First-principles data

Hf2VIn intermetallic in P4/mmm, under biaxial strain of +1% in the (001) plane, other dimensions fixed; DFT-r2SCAN; reflectance at 589 nm: 48.07 %; refractive index at 589 nm: 4.044; extinction coefficient at 589 nm: 2.389; refractive index at 193 nm: 1.128; extinction coefficient at 193 nm: 2.002